- wurtzite GaN with Zn on 8.33% of the cation sites and Si on 8.33% of the cation sites, (0001) film at -2% biaxial strain, one quasi-random Ga40Zn4Si4N48 cell, uniform polarization reversal through the layered hexagonal structure: DFT (PBEsol) (remark: the same calculation in r2SCAN+rVV10 missed its lab check; real films switch at far lower fields) intrinsic coercive field from the maximum slope of the switching path, forward 50.4 MV/cm, ideal coercive field from the steepest point of the switching energy profile, backward 51.5 MV/cm
- the reaction Ni(EtCp)2* → Ni(cyclo[C(CHCH3)CHCHCHCH])(EtCp)* + H* on Al-terminated Ni2Al3(10-11): harmonic transition-state theory on rev-vdW-DF2 (remark: this method missed its lab check on barriers) decadic logarithm of the forward rate coefficient in s⁻¹ at 200 °C 3.5, decadic logarithm of the forward rate coefficient in s⁻¹ at 300 °C 5.3, decadic logarithm of the forward rate coefficient in s⁻¹ at 400 °C 6.5, log10 of the reverse rate constant in s⁻¹ at 300 °C, per site at unit coverages -19.6, log10 of the reactive sticking coefficient at 300 °C 0.0